DFT results

We ran r²SCAN+rVV10 on SrAgBrCl₂ in No. 11 and found that its density-of-states mass of conduction electrons is 0.48 m_0, its conduction band effective density of states Nc at 300 K is 8.4e+18 cm⁻³, its gap to the next-higher conduction band is 1.11 eV, its hole effective mass is 4.3 m_0, its mdh* is 11 m_0 and its effective density of states for holes at T = 300 K is 9.7e+20 cm⁻³.